First-principles data

RbO3 (#140) | SevenNet-l3i5 (machine-learned potential) | volume 20.0 Å³ per atom
gamma-Ni3Mo | PBE | density of states within about 0.2 eV of the Fermi level 0.751 states/eV per atom
Sn4Cu3Au(010) slab (#12), 8.5 Å thick layer | LDA | work function 4.58 eV
Ge2SSe (Cm), (010) surface, 9.6 Å film | RPBE (remark: doubtful: it includes the strain energy of another functional's geometry) | surface energy 0.08 J/m²
PtSnTeSSe2, 2D sheet | SevenNet-0 (machine-learned potential) | mean in-plane Young's modulus of the sheet 28.33 N/m
WTe2, 2D sheet | LDA | ionization energy 4.98 eV
ZnMgO2 (#115), Ag_Mg, 1/8 substitution | PBE | substitution energy 6.20 eV
InSr2SbN4(100) slab (#12), 5.8 Å thick layer | MACE-MPA-0 (machine-learned potential) | surface energy 1.37 J/m²
InAuSe2(11-20) slab (#160), 4.3 Å thick layer | PBEsol | surface energy 0.11 J/m²
NiCoFe(110) slab (#107), 6.9 Å thick layer | PBEsol | density of states within about 0.2 eV of the Fermi level 1.151 states/eV per atom | spin polarisation near the Fermi level -71.13 % | largest spin moment on one atom 2.885 μB
VLuSe4 (#141) | LAK | calculated band gap 0.60 eV
AlInPAs(11-20) slab (#160), 4.1 Å thick layer | PBEsol | mean distance to the nearest neighbour 2.395 Å | distance between the film's outermost nuclei 2.879 Å | shortest distance between two atoms 2.298 Å